When IrNi3Sc4 (Pmmm) is calculated with DFT-r2SCAN, the 44 component of the elastic stiffness tensor in Voigt notation is 42.1 GPa, the 55 component of the elastic stiffness tensor in Voigt notation is 57.5 GPa and the 66 component of the elastic stiffness tensor in Voigt notation is 59.1 GPa.

When C22H23ClN2O3 (P1) is calculated with r2SCAN+rVV10, the 11 component of the elastic stiffness tensor in Voigt notation is 22.0 GPa, the 12 component of the elastic stiffness tensor in Voigt notation is 4.2 GPa, the 13 component of the elastic stiffness tensor in Voigt notation is 7.4 GPa, the 22 component of the elastic stiffness tensor in Voigt notation is 24.8 GPa, the 23 component of the elastic stiffness tensor in Voigt notation is 9.4 GPa and the 33 component of the elastic stiffness tensor in Voigt notation is 25.6 GPa.

When Al9Pt3Ca2 (Cmcm) is calculated with DFT-r2SCAN, the 44 component of the elastic stiffness tensor in Voigt notation is 90.0 GPa, the 55 component of the elastic stiffness tensor in Voigt notation is 85.7 GPa and the 66 component of the elastic stiffness tensor in Voigt notation is 80.1 GPa.

When VCrSc2O6 (R3) is calculated with r2SCAN+U, the 11 component of the elastic stiffness tensor in Voigt notation is 340 GPa, the 12 component of the elastic stiffness tensor in Voigt notation is 175 GPa, the 13 component of the elastic stiffness tensor in Voigt notation is 136 GPa, the 33 component of the elastic stiffness tensor in Voigt notation is 275 GPa, the 44 component of the elastic stiffness tensor in Voigt notation is 68.0 GPa and the 14 component of the elastic stiffness tensor in Voigt notation is 3.2 GPa.

When Pd3Ni2Fe2 (C2/m) is calculated with DFT-r2SCAN, the 44 component of the elastic stiffness tensor in Voigt notation is 84.3 GPa, the 55 component of the elastic stiffness tensor in Voigt notation is 55.5 GPa, the 66 component of the elastic stiffness tensor in Voigt notation is 102 GPa, the 15 component of the elastic stiffness tensor in Voigt notation is -19.9 GPa, the 25 component of the elastic stiffness tensor in Voigt notation is 6.5 GPa and the 35 component of the elastic stiffness tensor in Voigt notation is 34.9 GPa.

We ran DFT-r2SCAN on Au4BaSi2 (Cmmm) and found that its 44 component of the elastic stiffness tensor in Voigt notation is 37.3 GPa, its 55 component of the elastic stiffness tensor in Voigt notation is 22.1 GPa and its 66 component of the elastic stiffness tensor in Voigt notation is 46.0 GPa.

We ran DFT-r2SCAN on AuMg2Y (Cmcm) and found that its 44 component of the elastic stiffness tensor in Voigt notation is 27.3 GPa, its 55 component of the elastic stiffness tensor in Voigt notation is 56.6 GPa and its 66 component of the elastic stiffness tensor in Voigt notation is 34.6 GPa.

When Ni2ZnSi2 (P-3m1) is calculated with DFT-r2SCAN, the 11 component of the elastic stiffness tensor in Voigt notation is 260 GPa, the 12 component of the elastic stiffness tensor in Voigt notation is 103 GPa, the 13 component of the elastic stiffness tensor in Voigt notation is 110 GPa, the 33 component of the elastic stiffness tensor in Voigt notation is 392 GPa, the 44 component of the elastic stiffness tensor in Voigt notation is 62.9 GPa and the 14 component of the elastic stiffness tensor in Voigt notation is -5.6 GPa.

When ordered Hf0.5Zr0.5Ir (Cmcm) is calculated with DFT-r2SCAN, the 11 component of the elastic stiffness tensor in Voigt notation is 267 GPa, the 12 component of the elastic stiffness tensor in Voigt notation is 148 GPa, the 13 component of the elastic stiffness tensor in Voigt notation is 196 GPa, the 22 component of the elastic stiffness tensor in Voigt notation is 307 GPa, the 23 component of the elastic stiffness tensor in Voigt notation is 156 GPa and the 33 component of the elastic stiffness tensor in Voigt notation is 305 GPa.

When In2Ag4CaSr (R-3m) is calculated with DFT-r2SCAN, the 11 component of the elastic stiffness tensor in Voigt notation is 108 GPa, the 12 component of the elastic stiffness tensor in Voigt notation is 44.2 GPa, the 13 component of the elastic stiffness tensor in Voigt notation is 26.7 GPa, the 33 component of the elastic stiffness tensor in Voigt notation is 24.4 GPa, the 44 component of the elastic stiffness tensor in Voigt notation is 20.3 GPa and the 14 component of the elastic stiffness tensor in Voigt notation is -9.5 GPa.

When C18H34CoN4O14 (P-1) is calculated with r2SCAN+rVV10, the 44 component of the elastic stiffness tensor in Voigt notation is 10.1 GPa, the 55 component of the elastic stiffness tensor in Voigt notation is 6.0 GPa, the 66 component of the elastic stiffness tensor in Voigt notation is 6.4 GPa, the 14 component of the elastic stiffness tensor in Voigt notation is -1.5 GPa, the 15 component of the elastic stiffness tensor in Voigt notation is -0.8 GPa and the 16 component of the elastic stiffness tensor in Voigt notation is -1.4 GPa.

When hexagonal TiZnO3 is calculated with DFT-r2SCAN, the 11 component of the elastic stiffness tensor in Voigt notation is 349 GPa, the 12 component of the elastic stiffness tensor in Voigt notation is 176 GPa, the 13 component of the elastic stiffness tensor in Voigt notation is 114 GPa, the 33 component of the elastic stiffness tensor in Voigt notation is 272 GPa, the 44 component of the elastic stiffness tensor in Voigt notation is 41.6 GPa and the 14 component of the elastic stiffness tensor in Voigt notation is 21.2 GPa.

We ran DFT-r2SCAN on ThCr2Si2-type Co2NdSi2 and found that its 11 component of the elastic stiffness tensor in Voigt notation is 272 GPa, its 12 component of the elastic stiffness tensor in Voigt notation is 87.8 GPa, its 13 component of the elastic stiffness tensor in Voigt notation is 96.9 GPa, its 33 component of the elastic stiffness tensor in Voigt notation is 181 GPa, its 44 component of the elastic stiffness tensor in Voigt notation is 123 GPa and its 66 component of the elastic stiffness tensor in Voigt notation is 122 GPa.

We ran DFT-r2SCAN on SnZrTe (P4/nmm) and found that its 11 component of the elastic stiffness tensor in Voigt notation is 154 GPa, its 12 component of the elastic stiffness tensor in Voigt notation is 65.4 GPa, its 13 component of the elastic stiffness tensor in Voigt notation is 46.8 GPa, its 33 component of the elastic stiffness tensor in Voigt notation is 169 GPa, its 44 component of the elastic stiffness tensor in Voigt notation is 54.9 GPa and its 66 component of the elastic stiffness tensor in Voigt notation is 80.9 GPa.

We ran r2SCAN+U on Ni2Co(PO4)2 (P21) and found that its 44 component of the elastic stiffness tensor in Voigt notation is 69.6 GPa, its 55 component of the elastic stiffness tensor in Voigt notation is 55.2 GPa, its 66 component of the elastic stiffness tensor in Voigt notation is 52.8 GPa, its 15 component of the elastic stiffness tensor in Voigt notation is -25.6 GPa, its 25 component of the elastic stiffness tensor in Voigt notation is -16.8 GPa and its 35 component of the elastic stiffness tensor in Voigt notation is -18.7 GPa.

We ran r2SCAN+rVV10 on GaKSb4 (Pnma) and found that its 44 component of the elastic stiffness tensor in Voigt notation is 19.6 GPa, its 55 component of the elastic stiffness tensor in Voigt notation is 16.9 GPa and its 66 component of the elastic stiffness tensor in Voigt notation is 21.0 GPa.

When Rh4Ni3 (Cm) is calculated with DFT-r2SCAN, the 46 component of the elastic stiffness tensor in Voigt notation is -3.7 GPa.

We ran r2SCAN+U on SnVO5P (P-1) and found that its 45 component of the elastic stiffness tensor in Voigt notation is 16.5 GPa, its 46 component of the elastic stiffness tensor in Voigt notation is 4.6 GPa and its 56 component of the elastic stiffness tensor in Voigt notation is 0.5 GPa.

We ran r2SCAN+rVV10 on Pb6Se5 (C2/m) and found that its 44 component of the elastic stiffness tensor in Voigt notation is 37.8 GPa, its 55 component of the elastic stiffness tensor in Voigt notation is 38.6 GPa, its 66 component of the elastic stiffness tensor in Voigt notation is 17.4 GPa, its 15 component of the elastic stiffness tensor in Voigt notation is -23.0 GPa, its 25 component of the elastic stiffness tensor in Voigt notation is 22.8 GPa and its 35 component of the elastic stiffness tensor in Voigt notation is -0.1 GPa.

When ZnMg2CaF8 (Cmmm) is calculated with DFT-r2SCAN, the 11 component of the elastic stiffness tensor in Voigt notation is 198 GPa, the 12 component of the elastic stiffness tensor in Voigt notation is 20.8 GPa, the 13 component of the elastic stiffness tensor in Voigt notation is 86.6 GPa, the 22 component of the elastic stiffness tensor in Voigt notation is 191 GPa, the 23 component of the elastic stiffness tensor in Voigt notation is 49.0 GPa and the 33 component of the elastic stiffness tensor in Voigt notation is 178 GPa.

We ran DFT-r2SCAN on Ga4CuNiMg2 (Amm2) and found that its 44 component of the elastic stiffness tensor in Voigt notation is 39.7 GPa, its 55 component of the elastic stiffness tensor in Voigt notation is 58.0 GPa and its 66 component of the elastic stiffness tensor in Voigt notation is 58.6 GPa.

When CuZnF5 (C2/c) is calculated with DFT-r2SCAN, the 46 component of the elastic stiffness tensor in Voigt notation is -6.5 GPa.

When Ga3Ni2Ba2 (C2/m) is calculated with DFT-r2SCAN, the 11 component of the elastic stiffness tensor in Voigt notation is 101 GPa, the 12 component of the elastic stiffness tensor in Voigt notation is 40.8 GPa, the 13 component of the elastic stiffness tensor in Voigt notation is 27.7 GPa, the 22 component of the elastic stiffness tensor in Voigt notation is 118 GPa, the 23 component of the elastic stiffness tensor in Voigt notation is 50.6 GPa and the 33 component of the elastic stiffness tensor in Voigt notation is 98.5 GPa.

We ran r2SCAN+rVV10 on C16H16Cl4N2O6U (P-1) and found that its 11 component of the elastic stiffness tensor in Voigt notation is 42.7 GPa, its 12 component of the elastic stiffness tensor in Voigt notation is 8.1 GPa, its 13 component of the elastic stiffness tensor in Voigt notation is 28.8 GPa, its 22 component of the elastic stiffness tensor in Voigt notation is 18.4 GPa, its 23 component of the elastic stiffness tensor in Voigt notation is 10.7 GPa and its 33 component of the elastic stiffness tensor in Voigt notation is 36.4 GPa.

We ran DFT-r2SCAN on Ni4HfSc2Ge4 (Immm) and found that its 11 component of the elastic stiffness tensor in Voigt notation is 262 GPa, its 12 component of the elastic stiffness tensor in Voigt notation is 103 GPa, its 13 component of the elastic stiffness tensor in Voigt notation is 82.5 GPa, its 22 component of the elastic stiffness tensor in Voigt notation is 267 GPa, its 23 component of the elastic stiffness tensor in Voigt notation is 79.1 GPa and its 33 component of the elastic stiffness tensor in Voigt notation is 290 GPa.

When ZnAu2La8 (C2/m) is calculated with DFT-r2SCAN, the 11 component of the elastic stiffness tensor in Voigt notation is 60.6 GPa, the 12 component of the elastic stiffness tensor in Voigt notation is 17.2 GPa, the 13 component of the elastic stiffness tensor in Voigt notation is 23.1 GPa, the 22 component of the elastic stiffness tensor in Voigt notation is 54.0 GPa, the 23 component of the elastic stiffness tensor in Voigt notation is 30.4 GPa and the 33 component of the elastic stiffness tensor in Voigt notation is 47.7 GPa.

We ran DFT-r2SCAN on ZrHf3Sr4O12 (P-1) and found that its 44 component of the elastic stiffness tensor in Voigt notation is 98.0 GPa, its 55 component of the elastic stiffness tensor in Voigt notation is 92.4 GPa, its 66 component of the elastic stiffness tensor in Voigt notation is 99.2 GPa, its 14 component of the elastic stiffness tensor in Voigt notation is 0.1 GPa, its 15 component of the elastic stiffness tensor in Voigt notation is -0.2 GPa and its 16 component of the elastic stiffness tensor in Voigt notation is 0.0 GPa.

We ran DFT-r2SCAN on BiCu3 (Pm-3m) and found that its 11 component of the elastic stiffness tensor in Voigt notation is 148 GPa, its 12 component of the elastic stiffness tensor in Voigt notation is 81.0 GPa and its 44 component of the elastic stiffness tensor in Voigt notation is 22.8 GPa.

When mozartite CaMnSiO5H is calculated with r2SCAN+U, the 11 component of the elastic stiffness tensor in Voigt notation is 208 GPa, the 12 component of the elastic stiffness tensor in Voigt notation is 46.2 GPa, the 13 component of the elastic stiffness tensor in Voigt notation is 84.1 GPa, the 22 component of the elastic stiffness tensor in Voigt notation is 178 GPa, the 23 component of the elastic stiffness tensor in Voigt notation is 89.2 GPa and the 33 component of the elastic stiffness tensor in Voigt notation is 226 GPa.

We ran DFT-r2SCAN on CaRu2SiC (Cmcm) and found that its 11 component of the elastic stiffness tensor in Voigt notation is 192 GPa, its 12 component of the elastic stiffness tensor in Voigt notation is 133 GPa, its 13 component of the elastic stiffness tensor in Voigt notation is 131 GPa, its 22 component of the elastic stiffness tensor in Voigt notation is 339 GPa, its 23 component of the elastic stiffness tensor in Voigt notation is 107 GPa and its 33 component of the elastic stiffness tensor in Voigt notation is 269 GPa.

We ran DFT-r2SCAN on TiIn3Mg2S8 (R-3m) and found that its 11 component of the elastic stiffness tensor in Voigt notation is 123 GPa, its 12 component of the elastic stiffness tensor in Voigt notation is 57.2 GPa, its 13 component of the elastic stiffness tensor in Voigt notation is 47.6 GPa, its 33 component of the elastic stiffness tensor in Voigt notation is 122 GPa, its 44 component of the elastic stiffness tensor in Voigt notation is 21.8 GPa and its 14 component of the elastic stiffness tensor in Voigt notation is 10.7 GPa.

When Cu2Pt2Zr (C2/m) is calculated with DFT-r2SCAN, the 46 component of the elastic stiffness tensor in Voigt notation is -13.4 GPa.